Simulation summary

Within DFT-HSE06, H-decorated O vacancy near the interface of amorphous Al$_2$O$_3$ on amorphous InGaZnO$_4$ (2.0 Å into the amorphous Al2O3 from interface 2) (remark: one site in one model; one charge is only metastable; the passivant doesn't stay bonded at the defect; a nearby site is lower; a lower state of another sort isn't counted; includes a wider rearrangement of the stack; this method missed its lab check) is found to have a +3/+2 trap level above the valence band edge of amorphous InGaZnO$_4$ of 4.20 eV and a +3/+1 trap level above the valence band edge of amorphous InGaZnO$_4$ of 3.02 eV. Within DFT-HSE06, defect complex of an oxygen vacancy and an added nitrogen atom near the a-SiO$_2$/a-InGaZnO$_4$ heterointerface (model 2) (0.5 Å into the amorphous InGaZnO4 from interface 2) (remark: one site in one model; a metastable level; includes a wider rearrangement of the stack; this method missed its lab check) is found to have a +2/+1 trap level above the valence band edge of amorphous InGaZnO$_4$ of 1.61 eV.